First-principles data

reactant complex of the gas-phase ligand exchange Ru(CH3)Cp(CO)2 + Al(CH3)3 → Ru(CH3)2(CO)2 + Al(CH3)2Cp, singlet / ωB97X-D3(BJ) / Al-C distance (bond that the reaction forms): 3.18 Å / Al-C Mayer bond order (bond that the reaction forms): 0.04